Calculated properties

Calculations on Cu1 Ge4 O12 Y2 (P-1) with r²SCAN (remark: the magnetic order is undecided) yield a net magnetic moment μ of 0.1 μ_B/atom.
With r²SCAN, we obtain for In4 Mg1 Rh1 (I4/mcm) a spread of the SC gap Δ(k) over the FS (r2SCAN, incl. any SOC correction) of 66 %, a defect-free London length λ_L of 58 nm, a clean-limit coherence length (r2SCAN, with any SOC correction) of 293 nm, a r2SCAN λ⟨ω²⟩ with spin-orbit correction where applied of 81 meV² and a logarithmic moment ω_log of the Eliashberg spectral function at the r2SCAN level, after any spin-orbit correction of 8.8 meV.